HSE06+D3 predicts that NaCl-type calcium sulfide has a magnetic moment per atom of 0.0 μB per atom. r2SCAN+rVV10 gives LiSc2Zr3Pt4AuPb2Sn3 (I-4m2) a magnetic moment per atom of 0.0 μB per atom. DFT (r2SCAN) predicts that Be9C3N2 (#119) has a magnetic moment per atom of 0.0 μB per atom. DFT (r2SCAN) predicts that Ni5IrTe4 (Pm) has a magnetic moment per atom of 0.0 μB per atom.